Simulation summary

silinaite (NaLiSi2O5·2H2O)
functional: r²SCAN
H 1s orbital occupancy per atom: 0.4
band center ε_1s − E_VBM of occupied H states: -6.31 eV
Si 3p orbital occupancy per atom: 0.9
band center ε_3p − E_VBM of occupied Si states: -4.29 eV
O 2p orbital occupancy per atom: 5.2
band center ε_2p − E_VBM of occupied O states: -2.52 eV

monoclinic AuCuLa2 [P21/m]
functional: r²SCAN
Au 5d orbital occupancy per atom: 9.5
normalized first moment of the occupied Au 5d projected density of states about EF: -5.17 eV

tetragonal Ba2Pd4Sn3Sr [P-4m2]
functional: r²SCAN
Ba 5p orbital occupancy per atom: 6.0
normalized first moment of the occupied Ba 5p projected density of states about EF: -13.76 eV
Pd 4d orbital occupancy per atom: 9.5
normalized first moment of the occupied Pd 4d projected density of states about EF: -2.95 eV
Sn 5s orbital occupancy per atom: 1.6
normalized first moment of the occupied Sn 5s projected density of states about EF: -7.33 eV

monoclinic CsKSnZn [P21/m]
functional: r²SCAN
Cs 5p orbital occupancy per atom: 6.0
band center ε_5p − E_VBM of occupied Cs states: -10.42 eV
K 3p orbital occupancy per atom: 6.0
band center ε_3p − E_VBM of occupied K states: -15.51 eV
Zn 3d orbital occupancy per atom: 10
band center ε_3d − E_VBM of occupied Zn states: -7.37 eV

AcBiPa2O8 [Pmmm]
functional: r²SCAN
O 2p orbital occupancy per atom: 4.7
band center ε_2p − E_VBM of occupied O states: -2.58 eV

C6H4BF3N2Se [P-1]
functional: r²SCAN+rVV10
C 2p orbital occupancy per atom: 2.8
band center ε_2p − E_VBM of occupied C states: -4.63 eV
H 1s orbital occupancy per atom: 0.7
band center ε_1s − E_VBM of occupied H states: -5.37 eV
B 2p orbital occupancy per atom: 0.9
band center ε_2p − E_VBM of occupied B states: -6.57 eV

orthorhombic Ga2Sn3Y3 [Cmcm]
functional: r²SCAN
Sn 5s orbital occupancy per atom: 1.3
normalized first moment of the occupied Sn 5s projected density of states about EF: -7.66 eV
Sn 5p orbital occupancy per atom: 2.7
normalized first moment of the occupied Sn 5p projected density of states about EF: -2.98 eV

monoclinic BaBr6GeRb2 [P21/c]
functional: r²SCAN+rVV10
Ge 4p orbital occupancy per atom: 1.6
Br 4p orbital occupancy per atom: 5.6
band center ε_4p − E_VBM of occupied Br states: -1.70 eV

trigonal EuFrMo2O8 [P-3m1]
functional: r²SCAN+U
Eu 5d orbital occupancy per atom: 1.1
band center ε_5d − E_VBM of occupied Eu states: -2.76 eV
Eu 4f orbital occupancy per atom: 6.1
band center ε_4f − E_VBM of occupied Eu states: -0.73 eV
Mo 4d orbital occupancy per atom: 3.4
band center ε_4d − E_VBM of occupied Mo states: -3.55 eV

CsTb2Ag3Te5 [Cmcm]
functional: r²SCAN+rVV10
Cs 5p orbital occupancy per atom: 6.0
band center ε_5p − E_VBM of occupied Cs states: -8.77 eV
Ag 4d orbital occupancy per atom: 9.9
band center ε_4d − E_VBM of occupied Ag states: -4.37 eV
Tb 5d orbital occupancy per atom: 2.0
Te 5s orbital occupancy per atom: 1.8

monoclinic Ce5CmN6 [C2/m]
functional: r²SCAN
Ce 5d orbital occupancy per atom: 1.6
normalized first moment of the occupied Ce 5d projected density of states about EF: -2.77 eV
Ce 4f orbital occupancy per atom: 1.0
normalized first moment of the occupied Ce 4f projected density of states about EF: -0.97 eV
Cm 6d PDOS per atom integrated over occupied states: 1.5
band center ε_6d − EF of occupied Cm states: -2.71 eV

Pd8AgAs2 [C2/m]
functional: r²SCAN
As 4p orbital occupancy per atom: 3.3
normalized first moment of the occupied As 4p projected density of states about EF: -5.18 eV

trigonal Al3O2Y9 [P-3m1]
functional: r²SCAN
Y 4d orbital occupancy per atom: 2.0
normalized first moment of the occupied Y 4d projected density of states about EF: -1.72 eV
Al 3p orbital occupancy per atom: 2.5
normalized first moment of the occupied Al 3p projected density of states about EF: -1.83 eV
O 2p orbital occupancy per atom: 4.9
normalized first moment of the occupied O 2p projected density of states about EF: -6.43 eV

orthorhombic AuPd2Sc [Pmmn]
functional: r²SCAN
Sc 3d orbital occupancy per atom: 1.7
normalized first moment of the occupied Sc 3d projected density of states about EF: -2.80 eV
Pd 4d orbital occupancy per atom: 9.4
normalized first moment of the occupied Pd 4d projected density of states about EF: -2.93 eV
Au 5d orbital occupancy per atom: 9.6
normalized first moment of the occupied Au 5d projected density of states about EF: -4.93 eV

anti-Th3P4-type Bi3La4
functional: r²SCAN+rVV10
Bi 6p orbital occupancy per atom: 3.6
normalized first moment of the occupied Bi 6p projected density of states about EF: -2.54 eV

orthorhombic Br2CdI2K2 [Ama2]
functional: r²SCAN+rVV10
K 3p orbital occupancy per atom: 6.0
band center ε_3p − E_VBM of occupied K states: -12.30 eV
Cd 4d orbital occupancy per atom: 10
band center ε_4d − E_VBM of occupied Cd states: -7.18 eV
I 5p orbital occupancy per atom: 5.6
band center ε_5p − E_VBM of occupied I states: -0.74 eV

hexagonal CoGe2Hf6 [P-62m]
functional: r²SCAN
Ge 4p orbital occupancy per atom: 3.1
normalized first moment of the occupied Ge 4p projected density of states about EF: -2.94 eV

monoclinic BiKO8Te2 [C2/c]
functional: r²SCAN
K 3p orbital occupancy per atom: 6.0
band center ε_3p − E_VBM of occupied K states: -11.35 eV
Bi 6s orbital occupancy per atom: 1.8
band center ε_6s − E_VBM of occupied Bi states: -7.51 eV
Bi 6p orbital occupancy per atom: 1.2
band center ε_6p − E_VBM of occupied Bi states: -4.02 eV

monoclinic As2Cu13S16SnV [Cc]
functional: r²SCAN
Cu 3d orbital occupancy per atom: 9.7
band center ε_3d − E_VBM of occupied Cu states: -2.32 eV
Sn 5s orbital occupancy per atom: 1.2
band center ε_5s − E_VBM of occupied Sn states: -9.00 eV
Sn 5p orbital occupancy per atom: 2.0
V 3d orbital occupancy per atom: 4.0

monoclinic AlInZn [Pm]
functional: r²SCAN
Al 3p orbital occupancy per atom: 2.6
normalized first moment of the occupied Al 3p projected density of states about EF: -3.90 eV

orthorhombic Ga4Pt2Sr [Pnma]
functional: r²SCAN
Pt 5d orbital occupancy per atom: 9.0
normalized first moment of the occupied Pt 5d projected density of states about EF: -3.63 eV
Ga 4s orbital occupancy per atom: 1.2
normalized first moment of the occupied Ga 4s projected density of states about EF: -6.34 eV
Ga 4p orbital occupancy per atom: 2.1
normalized first moment of the occupied Ga 4p projected density of states about EF: -3.37 eV

triclinic C11H9N3O [P-1]
functional: r²SCAN+rVV10
C 2p orbital occupancy per atom: 2.7
band center ε_2p − E_VBM of occupied C states: -4.93 eV
H 1s orbital occupancy per atom: 0.7
band center ε_1s − E_VBM of occupied H states: -5.98 eV
O 2p orbital occupancy per atom: 4.6
band center ε_2p − E_VBM of occupied O states: -3.07 eV

triclinic Co3Mn3O16Sb2 [P1]
functional: r²SCAN+U
Sb 5p orbital occupancy per atom: 1.0
band center ε_5p − E_VBM of occupied Sb states: -5.13 eV
O 2p orbital occupancy per atom: 4.9
band center ε_2p − E_VBM of occupied O states: -3.03 eV

cubic BiPtTi6 [Pm-3]
functional: r²SCAN
Bi 6p orbital occupancy per atom: 3.8
normalized first moment of the occupied Bi 6p projected density of states about EF: -4.11 eV